tetragonal Hf3Al (space group I4/mmm, No. 139) / r²SCAN / shear modulus 62.1 GPa / Young's modulus 157 GPa
triclinic Hf10TaNbSi20As4 (space group P-1, No. 2) / r²SCAN / shear modulus 100 GPa / Young's modulus 243 GPa
Tl2OsO5 (space group P21/c) / r²SCAN / shear modulus 6 GPa / Young's modulus 16 GPa
PdS2 (space group C2/c) / r2SCAN+rVV10 / shear modulus 40 GPa / Young's modulus 99 GPa
Ni2PtGa3 (space group Cmmm) / GGA-PBEsol / shear modulus 76 GPa / Young's modulus 196 GPa
tetragonal ZrRh2SnSb2 (space group P-4m2, No. 115) / r2SCAN+rVV10 / shear modulus 41 GPa / Young's modulus 112 GPa
YGeTe (space group P4/nmm) / r²SCAN / shear modulus 37 GPa / Young's modulus 92 GPa
monoclinic KNaBiS2 (space group Pc, No. 7) / r2SCAN+rVV10 / shear modulus 8 GPa / Young's modulus 21 GPa
hexagonal Sr5O(PO4)3 (space group P63/m, No. 176) / r²SCAN / shear modulus 40 GPa / Young's modulus 103 GPa
orthorhombic Sr2LaCu2ZnSi3 (space group Cmcm, No. 63) / DFT-LDA / shear modulus 42 GPa / Young's modulus 106 GPa
orthorhombic Th3Os4Si4 (space group Immm, No. 71) / r²SCAN / shear modulus 59 GPa / Young's modulus 159 GPa
orthorhombic AgSbS2 (silver antimony sulfide) (space group Pnma, No. 62) / r2SCAN+D4 / shear modulus 12 GPa / Young's modulus 33 GPa